Computed values

- gahnite (zinc aluminate): LDA (remark: the highest of several) longitudinal optical phonon frequency at the Γ point 825 cm⁻¹
- Sc3CrO6 in R-3, No. 148: HSE06+D3 (remark: the highest of several in any direction) longitudinal optical phonon frequency at the Γ point 770 cm⁻¹
- ZnWO4 in P2/c: r²SCAN (remark: the highest of several in any direction) longitudinal optical phonon frequency at the Γ point 907 cm⁻¹
- beta-potassium sulfate: PBE+D3 (remark: the highest of several in any direction) longitudinal optical phonon frequency at the Γ point 1148 cm⁻¹
- rock salt europium telluride in Fm-3m, No. 225: BLYP (remark: the same as its TO mode, since it is a metal in this method) longitudinal optical phonon frequency at the Γ point 92.2 cm⁻¹; vs observed: EuTe (phase not stated): zone-centre LO phonon 145 cm⁻¹ (1.8 K, resonant Raman scattering)
- SrBi2Nb2O9 in Cmc21: r²SCANh (remark: the highest of several in any direction) longitudinal optical phonon frequency at the Γ point 904 cm⁻¹
- tetragonal erbium phosphate: r²SCAN0 (remark: the highest of several in any direction) longitudinal optical phonon frequency at the Γ point 1236 cm⁻¹
- B1 silver fluoride: LDA (remark: the same as its TO mode, since it is a metal in this method) longitudinal optical phonon frequency at the Γ point 211 cm⁻¹; vs observed: zone-centre LO phonon 9.6 THz, or 320 cm⁻¹ (NaCl structure)
- zinc chromite in Fd-3m, No. 227: B3LYP (remark: the highest of several) longitudinal optical phonon frequency at the Γ point 700 cm⁻¹
- double perovskite Ba2MgWO6 in Fm-3m: PBE (remark: the highest of several) longitudinal optical phonon frequency at the Γ point 674 cm⁻¹
- Ba2CuTeO6 in C2/m: HSE06+D3 (remark: the highest of several in any direction) longitudinal optical phonon frequency at the Γ point 782 cm⁻¹
- barium manganite in P6_3mc, No. 186: PBE+U (remark: the highest of several in any direction) longitudinal optical phonon frequency at the Γ point 641 cm⁻¹
- cubic perovskite rubidium cobalt fluoride: revPBE (remark: the highest of several) longitudinal optical phonon frequency at the Γ point 381 cm⁻¹
- huebnerite manganese tungstate: B3LYP (remark: the highest of several in any direction) longitudinal optical phonon frequency at the Γ point 886 cm⁻¹
- 1T-zirconium disulfide: HSE06 (remark: the highest of several in any direction) longitudinal optical phonon frequency at the Γ point 357 cm⁻¹
- tetragonal magnesium fluoride: r²SCAN+rVV10 (remark: the highest of several in any direction) longitudinal optical phonon frequency at the Γ point 632 cm⁻¹